Task: estimate the LAK + Boltzmann transport with a constant mean free path result for ZnNi4Zr (space group F-43m) (DFT-r2SCAN optimised crystal structure) (remark: the same calculation in r2SCAN missed its lab check).
Answer: effective carrier density derived from the magnitude of the averaged Hall coefficient at 295 K 2.39 ×10²² cm⁻³ and μ_Hall/ℓ (T = 295 K, MFP ℓ in nm) 1.69 cm² V⁻¹ s⁻¹

Task: estimate the HSE06 hybrid DFT result for Ru on the W site in 2H-WS2 (space group P63/mmc) (chemical potentials referenced to the elemental phases) (remark: a lower state may be missing; a hybrid suits this metal reservoir poorly; not checked against measurements).
Answer: E_f(q = -1, E_F = E_VBM) 4.04 eV

Task: estimate the ωB97M-V//r²SCAN+rVV10 result for the reaction O-H* + MoO2Cl2 → O-MoO2Cl* + HCl at a full inhibitor layer of ethanethiol (bound by EtSH + OH* → C2H5S* + H2O; 4.5 per nm²), less one molecule per cell, on amorphous Al2O3 with 7.2 OH per nm² (1.11 nm² cell) (remark: not checked against measurements; one patch of a glass that a learned potential made; the slab has a lower form).
Answer: transition-state level, with the zero of energy at the separated reactants -0.45 eV, activation barrier relative to the adsorbed state 0.71 eV, adsorbed-product state energy with respect to the isolated reactants -0.80 eV and overall energy change of reaction from isolated reactants to isolated products -0.56 eV

Q: What does r2SCAN meta-GGA give for ZnRh (space group Pm-3m) (DFT-r2SCAN optimised crystal structure)?
A: The v_F (Fermi-surface average) is 7.97 ×10⁵ m/s.

Q: What does HSE06 hybrid DFT give for interstitial O in a non-crystalline In-Ga-Zn mixed oxide (In:Ga:Zn = 1:3:6 by moles of metal) (site optimized at q = 0 to a peroxide unit, with Zn neighbors 1.96 and 1.98 Å from one O and 2.01 and 2.07 Å from the other) (remark: a learned potential made the glass; not checked against measurements, and a related check on crystals missed; a single hole may be bound too weakly; one site in one model; includes a lasting rearrangement of the glass)?
A: The (0/1-) level's depth below the conduction band minimum is 0.80 eV and the (0/1-) level relative to the valence band maximum is 1.92 eV.

Q: What does HSE06-D3(BJ)//r²SCAN+rVV10 give for the etch step (*O)3Zr(OH) + HCl(g) → (*O)3ZrCl + H2O(g) (HCl replacing OH; Zr in place of the reacting Si atom) on single-silanol-terminated (101) surface of α-cristobalite SiO2 with a hydroxyl density of 4.9 nm⁻² (1.63 nm² surface cell) (remark: the saddle covers only a later part of the step; the saddle may be that of another motion)?
A: The calculated thin-slab band gap including surface states at the transition state is 7.06 eV.

Task: estimate the r2SCAN meta-GGA result for an O atom (bonded to 4 In; 2.35 Å from the defect) at interstitial H (charge -1; as H on metal; nearest metals In at 1.8 Å, In at 2.0 Å, Ga at 2.8 Å, In at 3.0 Å and Ga at 3.1 Å) in amorphous In-Ga oxide (In:Ga = 3:1) (remark: such values missed their lab check; a learned potential made the glass; usually not the lowest form at this charge; the sign means little, as η is near 1).
Answer: ¹⁷O quadrupolar coupling constant C_Q 3.06 MHz and EFG tensor asymmetry 0.93

Q: What does rev-vdW-DF2 give for the reaction Ir(cod)(Cp)* + H* → Ir(cod)* + CpH* on Ir(111) (cod: 1,5-cyclooctadiene) (remark: this method puts whole depositions too far uphill)?
A: The energy of reaction with all species adsorbed separately is -2.54 eV.

Q: What does PBEsol (partly with r²SCAN force constants) + T-matrix and Boltzmann transport give for Co on Si's site in 4H-SiC (space group P63mc) (4H polytype, hexagonal (h) Si site, charge +1, no free-carrier scattering, averaged over directions) (remark: the same calculation in r2SCAN missed its lab check on dopants that give free carriers; the defect's scattering is probably a little low; from a small supercell, whose images affect the defect strongly)?
A: The defect concentration giving Δκ_L/κ_L,0 = −10% at 300 K is 6.2e+18 cm⁻³ and the defect concentration giving Δκ_L/κ_L,0 = −50% at 300 K is 1.1e+20 cm⁻³.

Task: estimate the LC-ωPBE-D3(BJ)/SMD//B3LYP-D4 result for the aqueous cleavage of the In-O bond of In(OH)2(H2O)-OSn(OH)3 (a cluster model of an oxide of In, Ga, Zn or Sn, such as IGZO or ITO) by H3PO4 (with 3 extra explicit water molecules and 1 M etchant, route where the new group first attaches to the metal) (remark: this method missed its lab check; in ωB97M-V/SMD it lies below a neighboring minimum, so is no barrier from that side; includes the metal's uptake of water; the metal may hold too few waters; forms with a further bridge, which can be much lower, were left out).
Answer: G(TS1) − G(separated reactants) for In–O formation at 25 °C -82.4 kJ/mol

Task: estimate the RPBE//r²SCAN+rVV10 result for the reaction BH3(g) → BH2* + H* (dissociative adsorption) at the two atoms of the upper terrace's last dimer (bare Si and bare Si) on clean Si(001)-2×1 with rebonded SB steps (4.73 nm² cell) (remark: not checked against measurements; the steps were kept buckled, though a level form with spins is lower in some methods).
Answer: E_ads of the unreacted molecule (negative = bound) -1.65 eV and reaction energy ΔE, separated reactants → product -1.58 eV

Task: estimate the rev-vdW-DF2//r²SCAN+rVV10 result for the ligand transfer F* + SiCl2(CH3)2 → Cl* + SiFCl(CH3)2, which hands Cl to a top In atom (originally bonded to 6 F) on (01-12) facet of InF3 (1.17 nm² surface cell) (remark: not checked against measurements).
Answer: adsorption energy E_ads prior to reaction, with negative values for exothermic adsorption -0.38 eV, ΔE_r from isolated reactants to desorbed products -0.77 eV, reaction energy with products still adsorbed, relative to the separated reactants -1.10 eV and product desorption energy 0.32 eV

Q: What does transition-state theory on r²SCAN-D4//PBE0-D3(BJ) with Lindemann falloff give for the gas-phase reaction AlH2(dmap) → AlH(CH3N(CH2)CH2CH(CH3)O) + H2 (dmap: 1-dimethylamino-2-propoxide) (remark: the same calculation in ωB97M-V missed its lab check on main-group rates)?
A: The log10 of the first-order rate constant in s⁻¹ at 300 °C under 100 Pa of N2 is -6.0.

Q: What does HSE06-D3(BJ)//r²SCAN+rVV10 give for the reaction SiH2Cl* → SiH2* + Cl* (decomposition of an adsorbed fragment; the group's Cl moves to a surface Si atom that is three or more bonds from its site, and its Si atom bonds to a surface Si atom that is two bonds from its site) at the two atoms of one dimer (Si-SiH2Cl and Si-Cl) on otherwise clean silicon (001)-2×1 surface with one phosphorus atom just beneath the site (2.36 nm² surface cell) (remark: r2SCAN+rVV10 missed its lab check on barriers; a state with two lone dangling bonds may have a lower, spin-polarized form; its electronic state is in doubt)?
A: The reverse barrier is 1.20 eV.

Q: What does r2SCAN meta-GGA give for a-SiOₓ, x = 1.5, with a single Cu interstitial (charge state q = +1, lowest-energy site per supercell, averaged over supercells) (remark: this method missed its lab check; the glass is a bond-switching model)?
A: The nearest-neighbor distance of Cu is 1.98 angstrom.

Q: What does HSE06 on r²SCAN geometries give for an In atom (neighbours O at 2.10, 2.12, 2.16, 2.19, 2.20 and 2.23 Å; nearest metal Ga at 2.92 Å; 4.33 Å from the defect) at an O vacancy (charge +1; the missing O was bonded to 1 In and 2 Ga; nearest metals In at 1.7 Å, Ga at 2.0 Å, Ga at 2.0 Å, Ga at 3.6 Å and Ga at 3.8 Å) in amorphous In-Ga-Zn oxide (In:Ga:Zn = 1:2:1) (remark: not checked against measurements; a learned potential made the glass; this method's Ga and In couplings were 30 to 70% too small in two measured radicals; the isotropic part lacks core polarization; this form is never the stable one in HSE06)?
A: The isotropic hyperfine constant A_iso of ¹¹⁵In is 53.0 MHz, the smallest-magnitude principal value of the ¹¹⁵In hyperfine tensor is 52.5 MHz, the ¹¹⁵In HFCC (intermediate-magnitude principal component) is 53.0 MHz and the largest-magnitude principal value of the ¹¹⁵In hyperfine tensor is 53.6 MHz.

Task: estimate the rev-vdW-DF2//r²SCAN+rVV10 result for the etch step (*Ge)(*Si)SiF2 + F(g) → (*Ge)SiF3 + *Si• (F• breaking the Si-Si back bond; once the site has reacted with 1 F2) on Si0.5Ge0.5(100)-(2×1) with its dimer atoms each bearing one F (starting site geometry: one Si bound to F (1.59 Å), F (1.59 Å), Si (2.34 Å) and Ge (2.38 Å), cell area: 1.22 nm²) (remark: not checked against measurements; one random arrangement of the alloy; the path was followed in a higher electronic state).
Answer: ΔE_rxn (separated reactants → product) -4.09 eV

Q: What does a mean-field microkinetic model on RPBE//rev-vdW-DF2 (worse than guessing on published processes) give for the Mo3Si film grown by thermal ALD from sequential MoI4 and SiH3N(CH3)2 exposures, in that order, on Si-terminated Mo3Si(110) (doses: 10 Pa for 2 s then 100 Pa for 10 s, with 5 s purges) (remark: this model missed its lab check; growth from the precursor alone may be false; some by-products' volatility is assumed; saturation is unsure, as dense layers rebuild the surface; self-limited growth, off the film's composition)?
A: The net Mo loading per cycle at T = 100 °C is 3.8 atoms/nm² and the net Si loading per cycle at T = 100 °C is 7.7 atoms/nm².

Task: estimate the r²SCAN-D4//ωB97X-D3(BJ) result for the gas-phase dissociative ionization e⁻ + ZnH(iPr) → ZnH⁺ + iPr + 2 e⁻ (remark: not checked against measurements).
Answer: thermochemical threshold E_th(0 K) 10.49 eV

Task: estimate the optB88-vdW//rev-vdW-DF2 result for the surface reaction CHCO_ads → CH_ads + CO_ads over Rh(111) (remark: not checked against measurements).
Answer: energy of reaction with all species adsorbed separately -1.13 eV

Q: What does r²SCAN+rVV10 give for Cl-doped Janus 2H-WSSe monolayer, Cl on the Se sublattice, free-standing (remark: such values missed their lab check)?
A: The (1+/0) level relative to the valence band maximum is 1.20 eV, the (1+/0) level's depth below the conduction band minimum is 0.65 eV, the absolute (+1/0) transition level (vacuum level = 0) is -4.47 eV, the (0/1-) level relative to the valence band maximum is 1.97 eV, the (0/1-) level's depth below the conduction band minimum is -0.12 eV and the absolute (0/-1) transition level (vacuum level = 0) is -3.70 eV.

Task: estimate the PBE0-D3(BJ) result for gaseous [InI]2.
Answer: r(In-I) between the central atom and the ligand 3.053 angstrom, IAO charge on the central In 0.26 e, Bader charge of the central In atom 0.61 e and d(M···M), M = central atom 4.316 angstrom

Q: What does ωB97M-V//r²SCAN+rVV10 give for an inhibitor layer of pinacolborane (bound by HBpin + H* → BC6H12O2* + H2) on amorphous Si3N4 surface with 4.3 NH2 nm⁻² and 4.3 NH nm⁻² (1.16 nm² supercell) (remark: r2SCAN+rVV10 missed its lab check on layers' densities and losses; one patch of a glass that a learned potential made; the slab has a lower form)?
A: The saturation coverage, until sites run out or further molecules gain over 0.5 eV less than the first is 2.6 molecules per nm².

Q: What does TASK give for interstitial H near SiO2 on Si-strained Si0.75Ge0.25(001) (8.3 Å inside Si0.75Ge0.25 from interface 1, neighbours 1 Ge + 1 Si (charge +1) and 1 Si (charge -1)) (remark: one site in one model; a metastable level in HSE06; the same calculation in HSE06 missed its lab check)?
A: The trap energy E_T − E_V for the +1/0 transition, with respect to the Si0.75Ge0.25 valence band is 0.47 eV and the trap energy E_T − E_V for the 0/-1 transition, with respect to the Si0.75Ge0.25 valence band is 0.17 eV.

Q: What does HSE06 hybrid DFT give for Tc on the Ga site in hexagonal GaN (energetically preferred configuration in each charge state) (remark: not checked against measurements)?
A: The min eig(P_ij), elastic dipole tensor, q = +2, E_F − E_VBM = 0 (positive for expansion) is 1.3 eV, the intermediate principal value of the elastic dipole tensor (positive = expansive) for charge state +2, Fermi level at the VBM is 8.1 eV and the P_1 in the +2 charge state for E_F = E_v (elastic dipole principal values ordered P_1 ≥ P_2 ≥ P_3, positive for dilatation of the crystal) is 8.1 eV.

Q: What does HSE06 hybrid DFT give for N2 on Te's site in free-standing monolayer 2H-MoTe2 (remark: the spin is unsure; such sites, shapes and spins missed their lab check)?
A: The net spin polarization N_↑ − N_↓ in the 0 charge state is 2 Bohr magnetons.

Q: What does r2SCAN meta-GGA give for the tetragonal polymorph of Hf0.5Zr0.5O2 (P42/nmc) with 12.5% of its cation sites taken by Gd and 12.5% by Ta (stress-free, Hf12Zr12Gd4Ta4O64 SQS supercell, one configuration) (remark: not checked against measurements)?
A: The short lattice constant of the pseudocubic cell is 5.120 angstrom, the middle pseudocubic lattice parameter is 5.130 angstrom and the longest pseudocubic axis is 5.223 angstrom.

Q: What does LAK + Landauer transport give for interstitial C at the asymmetric 53-degree grain boundary (12 -10 -2 3)/(-4 -6 10 13) in hcp Ru (MLFF-screened site, rank 64 out of 123 counting from the most stable, areal solute concentration 0.77 atoms/nm²) (remark: the same calculation in r2SCAN missed its lab check on pure metals' clean boundaries)?
A: The excess specific resistance relative to the clean boundary is 0.022 fΩ m², the specific resistance is 0.817 fΩ m², the mean reflection probability, electrons incident from (12 -10 -2 3) grain is 52.9 %, the mean reflection probability, electrons incident from (-4 -6 10 13) grain is 60.0 % and the ballistic Landauer conductance per unit area is 0.6913 ×10¹⁵ S/m².

Q: What does scalar-relativistic r²SCAN give for the Cl + Sb system (two neutral atoms in free space) (lowest electronic state found, unrestricted calculation)?
A: The ⟨S²⟩(R = 0.6 Å) is 2.02, the ⟨S²⟩(R = 0.7 Å) is 2.01, the ⟨S²⟩(R = 0.8 Å) is 2.01, the ⟨S²⟩(R = 0.9 Å) is 2.01, the ⟨S²⟩(R = 1 Å) is 2.01 and the ⟨S²⟩(R = 1.1 Å) is 2.01.

Q: What does ωB97M-V/C-PCM//B3LYP-D4 give for Si–N bond rupture upon HF attack on the silicon nitride model compound Si(NHSiH3)2(NH2)-NH2 in aqueous media (with 3 extra explicit water molecules and 1 M etchant, via an associative route) (remark: this method missed its lab check)?
A: The reactant-complex free energy at 25 °C, referenced to the free reactants is 8.0 kJ/mol, the G(TS1) − G(separated reactants) for Si–F formation at 25 °C is 26.2 kJ/mol, the relative free energy ΔG of the adduct IM1 at 25 °C (separated reactants taken as zero) is -37.7 kJ/mol, the free energy of intermediate 2 (an adduct) with respect to the isolated reactants at 25 °C is -42.2 kJ/mol, the free energy of the second transition state (Si–N bond breaking) relative to the isolated reactants at 25 °C is -25.5 kJ/mol and the ΔG of the product complex vs. separated reactants (25 °C) is -88.3 kJ/mol.

Q: What does RPBE//rev-vdW-DF2 give for RhF_ad → Rh_ad + F_ad on RhSi(011) (MnP-type, Si-terminated, axes b < a < c) (remark: a bond is so stretched that an adsorbate may be little more than its pieces)?
A: The reaction barrier measured from the adsorbed reactant is 0.26 eV.

Task: estimate the r²SCAN+rVV10 result for vacancy-compensated N-doped tetragonal HfO2 (P42/nmc), with N on 3.12% of anion sites and vacancies on 1.56% of O sites (clamping: polar-phase (111) plane at +2% biaxial strain, orientation: lowest in energy for this phase, cell: Hf32O61N2) (remark: not checked against measurements; the tetragonal cell is distorted, and is tetragonal only on average).
Answer: short lattice constant of the pseudocubic cell 5.068 angstrom, middle pseudocubic lattice parameter 5.103 angstrom and longest pseudocubic axis 5.182 angstrom